First-principles data

Within DFT-r2SCAN, Ni2MnGa in Fm-3m is found to have a λ_dip (reflectance) of 410 nm and a reflectance at the dip of 33 %.

Within DFT-r2SCAN, Nb4AuZnC2 in P-6m2 is found to have a λ_dip (reflectance) of 570 nm and a reflectance at the dip of 49 %.

Within DFT-r2SCAN, Sr2Ag3Zn4Al in P-4m2 is found to have a λ_dip (reflectance) of 740 nm and a reflectance at the dip of 74 %.

Within DFT-r2SCAN, cubic Laves phase CaIr₂ is found to have a λ_dip (reflectance) of 440 nm and a reflectance at the dip of 69 %.

AlB2-type YB2 in P6/mmm was studied in DFT-r2SCAN, where its λ_dip (reflectance) equals 430 nm and its reflectance at the dip equals 29 %.

V2MnFe in Fm-3m was studied in DFT-r2SCAN, where its λ_dip (reflectance) equals 420 nm and its reflectance at the dip equals 48 %.

Ge1 Pt6 Y2 in P3̄m1 was studied in DFT-r2SCAN, where its λ_dip (reflectance) equals 520 nm and its reflectance at the dip equals 50 %.

Within DFT-r2SCAN, Ca2PdCu3As4 in P-4m2 is found to have a λ_dip (reflectance) of 550 nm and a reflectance at the dip of 32 %.

Within DFT-r2SCAN, Ga2 N2 Nb1 Ti3 in P3m1 is found to have a λ_dip (reflectance) of 720 nm and a reflectance at the dip of 50 %.

Ac1 Fe1 H1 P1 in P4/nmm was studied in DFT-r2SCAN, where its λ_dip (reflectance) equals 440 nm and its reflectance at the dip equals 33 %.

Nb1 Ta2 Te6 in C2/m was studied in r2SCAN+rVV10, where its λ_dip (reflectance) equals 400 nm and its reflectance at the dip equals 35 %.

La2 Pt3 Sc1 Si4 in P4̄m2 was studied in DFT-r2SCAN, where its λ_dip (reflectance) equals 550 nm and its reflectance at the dip equals 43 %.